Cs2K3CuBi2 in R3m, no. 160 by DFT-HSE06 -> energy of mixing ΔE_mix (reference states: Cs5CuBi2 and K5CuBi2, both in space group R-3m) -10.89 meV per atom
Cs4KCuBi2 in R-3m, no. 166 by DFT-HSE06 -> energy of mixing ΔE_mix (reference states: Cs5CuBi2 and K5CuBi2, both in space group R-3m) 30.60 meV per atom